DFT results

Within r²SCAN, an O atom (bonded to 3 Ga; 3.09 Å from the defect) at interstitial H (charge -1; as a hydroxyl; nearest metals Ga at 2.3 Å, Ga at 2.5 Å, Ga at 2.6 Å, Ga at 2.7 Å and Ga at 2.9 Å) in amorphous In-Ga-O with In:Ga = 1:5 (remark: such values missed their lab check; a learned potential made the glass; metals trap two of the electrons, and in HSE06 such forms are almost never as stable as charge +1; includes a lasting rearrangement of the glass) is found to have a ¹⁷O NMR quadrupolar coupling parameter C_Q of 4.65 MHz and an EFG tensor asymmetry of 0.09.
Within r²SCAN, an O atom (bonded to 1 Ga and 3 Zn; 3.43 Å from the defect) at interstitial H (charge -1; as H on metal; nearest metals Zn at 1.7 Å, Zn at 1.7 Å, Ga at 2.6 Å, Ga at 3.0 Å and Zn at 3.4 Å) in amorphous Ga-Zn-O with Ga:Zn = 1:1 (remark: such values missed their lab check; a learned potential made the glass; the structure isn't a minimum in HSE06; usually not the lowest form at this charge) is found to have a ¹⁷O NMR quadrupolar coupling parameter C_Q of 3.19 MHz and an EFG tensor asymmetry of 0.19.
Within r²SCAN, an O atom (of a hydroxyl; neighbours In at 2.15 Å (which has 5 O), In at 2.30 Å (7 O), In at 2.56 Å (7 O); H at 0.967 Å; 0.97 Å from the defect) at interstitial H (charge -1; as a hydroxyl; nearest metals In at 2.6 Å, In at 2.6 Å, Ga at 2.8 Å, Ga at 2.9 Å and In at 2.9 Å) in amorphous In-Ga-O with In:Ga = 2:1 (remark: such values missed their lab check; a learned potential made the glass; it may ionize in a larger cell; metals trap two of the electrons, and in HSE06 such forms are almost never as stable as charge +1; includes a lasting rearrangement of the glass) is found to have a ¹⁷O NMR quadrupolar coupling parameter C_Q of -6.46 MHz and an EFG tensor asymmetry of 0.56.
Within HSE06 on r2SCAN geometries, an O atom (bonded to 3 In and 1 Zn; 3.50 Å from the defect) at an O vacancy holding one H (charge -1; as H on metal; the missing O was bonded to 1 In, 1 Ga and 1 Zn; nearest metals Ga at 1.6 Å, In at 1.9 Å, Zn at 1.9 Å, Ga at 3.2 Å and In at 3.5 Å) in InGaZnO4 quenched into the amorphous state at 3 K ps⁻¹ (remark: such values missed their lab check; a learned potential made the glass; metals trap two of the electrons, and in HSE06 such forms are almost never as stable as charge +1; includes a lasting rearrangement of the glass; the sign means little, as η is near 1) is found to have a ¹⁷O NMR quadrupolar coupling parameter C_Q of 2.14 MHz.
Within HSE06 on r2SCAN geometries, an O atom (bonded to 3 In and 1 Ga at 1.93 to 2.30 Å) in amorphous In-Ga-Zn oxide (In:Ga:Zn = 3:1:1) (defect-free, quenched sample 5) (remark: such values missed their lab check; a learned potential made the glass) is found to have a ¹⁷O NMR quadrupolar coupling parameter C_Q of 1.79 MHz.
Within LAK on r2SCAN geometries, an O atom (bonded to 3 In and 1 Zn; to 4 In without the defect; 3.77 Å from the defect) at an O vacancy (charge +2; the missing O was bonded to 3 In and 1 Ga; nearest metals In at 2.4 Å, In at 2.4 Å, In at 2.5 Å, Ga at 2.6 Å and Ga at 2.6 Å) in amorphous multicomponent oxide with In, Ga and Zn cations in a mole ratio of 2:3:1 (remark: such values missed their lab check; a learned potential made the glass; includes a lasting rearrangement of the glass) is found to have a ¹⁷O NMR quadrupolar coupling parameter C_Q of 3.08 MHz.
An O atom (bonded to 4 Zn; 3.41 Å from the defect) at an O vacancy (charge +2; the missing O was bonded to 4 Zn; nearest metals Zn at 1.7 Å, Zn at 2.4 Å, Zn at 2.7 Å, Zn at 2.9 Å and In at 3.1 Å) in amorphous In-Zn-O with In:Zn = 1:5 was studied in r²SCAN (remark: such values missed their lab check; a learned potential made the glass; includes a lasting rearrangement of the glass), where its ¹⁷O NMR quadrupolar coupling parameter C_Q equals 2.86 MHz and its EFG tensor asymmetry equals 0.35.
An O atom (bonded to 2 In and 1 Zn; 3.10 Å from the defect) at an O vacancy with one H 2.5 Å away (charge -1; as H on metal; the missing O was bonded to 3 In; the metals nearest to the vacant site are In at 1.9 Å, In at 2.2 Å, In at 2.4 Å, In at 2.5 Å and Ga at 3.6 Å) in amorphous multicomponent oxide with In, Ga and Zn cations in a mole ratio of 5:1:6 was studied in HSE06 on r2SCAN geometries (remark: such values missed their lab check; a learned potential made the glass; it may ionize in a larger cell; metals trap two of the electrons, and in HSE06 such forms are almost never as stable as charge +1; includes a lasting rearrangement of the glass), where its ¹⁷O NMR quadrupolar coupling parameter C_Q equals 5.17 MHz.
An O atom (bonded to 1 In and 2 Ga; 3.76 Å from the defect) at an O vacancy (charge 0; the missing O was bonded to 1 In and 2 Ga; nearest metals Ga at 1.7 Å, In at 1.8 Å, Ga at 2.4 Å, Ga at 3.4 Å and Ga at 3.4 Å) in amorphous In-Ga-O with In:Ga = 1:2 was studied in r²SCAN (remark: such values missed their lab check; a learned potential made the glass; it may ionize in a larger cell), where its ¹⁷O NMR quadrupolar coupling parameter C_Q equals 5.30 MHz and its EFG tensor asymmetry equals 0.36.
Within HSE06 on r2SCAN geometries, an O atom (bonded to 1 Ga and 2 Zn at 1.85 to 1.94 Å) in amorphous Ga-Zn-O with Ga:Zn = 2:1 (non-defective cell, melt-quench realization 8) (remark: such values missed their lab check; a learned potential made the glass) is found to have a ¹⁷O NMR quadrupolar coupling parameter C_Q of 5.06 MHz.
Within HSE06 on r2SCAN geometries, an O atom (bonded to 1 Ga and 2 Zn; to 2 Ga and 2 Zn without the defect; 2.65 Å from the defect) at an O vacancy (charge +2; the missing O was bonded to 3 Ga and 1 Zn; nearest metals Ga at 1.9 Å, Ga at 2.3 Å, Zn at 2.5 Å, Ga at 2.8 Å and Ga at 3.0 Å) in amorphous Ga-Zn-O with Ga:Zn = 5:1 (remark: such values missed their lab check; a learned potential made the glass; includes a lasting rearrangement of the glass) is found to have a ¹⁷O NMR quadrupolar coupling parameter C_Q of 5.55 MHz.
An O atom (bonded to 2 In and 1 Zn at 1.88 to 2.07 Å) in amorphous In-Ga-Zn oxide (In:Ga:Zn = 3:2:1) (defect-free, quenched sample 4) was studied in r²SCAN (remark: such values missed their lab check; a learned potential made the glass), where its ¹⁷O NMR quadrupolar coupling parameter C_Q equals 6.03 MHz and its EFG tensor asymmetry equals 0.20.
Within r²SCAN, an O atom (bonded to 2 Ga and 1 Zn; 2.76 Å from the defect) at an O vacancy holding one H (charge -1; as H on metal; the missing O was bonded to 1 Ga and 2 Zn; nearest metals Zn at 1.6 Å, Ga at 1.7 Å, Zn at 2.1 Å, Zn at 3.2 Å and Ga at 3.3 Å) in amorphous multicomponent oxide with In, Ga and Zn cations in a mole ratio of 1:1:2 (remark: such values missed their lab check; a learned potential made the glass; it may ionize in a larger cell; metals trap two of the electrons, and in HSE06 such forms are almost never as stable as charge +1) is found to have a ¹⁷O NMR quadrupolar coupling parameter C_Q of 4.33 MHz and an EFG tensor asymmetry of 0.57.
An O atom (bonded to 2 In and 2 Zn; 3.88 Å from the defect) at an O vacancy holding one H (charge +1; as H on metal; the missing O was bonded to 1 In and 2 Zn; nearest metals Zn at 1.9 Å, In at 1.9 Å, Zn at 2.4 Å, In at 3.4 Å and In at 3.5 Å) in amorphous In-Zn-O with In:Zn = 2:1 was studied in LAK on r2SCAN geometries (remark: such values missed their lab check; a learned potential made the glass), where its ¹⁷O NMR quadrupolar coupling parameter C_Q equals -2.17 MHz.
Within r²SCAN, an O atom (bonded to 1 Ga and 3 Zn; 3.15 Å from the defect) at interstitial H (charge -1; as H on metal; nearest metals Zn at 1.7 Å, Zn at 1.9 Å, Zn at 2.0 Å, Zn at 3.1 Å and Zn at 3.4 Å) in amorphous multicomponent oxide with In, Ga and Zn cations in a mole ratio of 1:3:6 (remark: such values missed their lab check; a learned potential made the glass; usually not the lowest form at this charge; includes a lasting rearrangement of the glass) is found to have a ¹⁷O NMR quadrupolar coupling parameter C_Q of -2.53 MHz and an EFG tensor asymmetry of 0.57.
Within HSE06 on r2SCAN geometries, an O atom (bonded to 3 In and 1 Zn; 2.40 Å from the defect) at interstitial H (charge +1; as a hydroxyl; nearest metals In at 2.6 Å, In at 2.7 Å, In at 2.7 Å, In at 2.8 Å and In at 2.9 Å) in amorphous In-Zn-O with In:Zn = 1:1 (remark: such values missed their lab check; a learned potential made the glass) is found to have a ¹⁷O NMR quadrupolar coupling parameter C_Q of -2.14 MHz.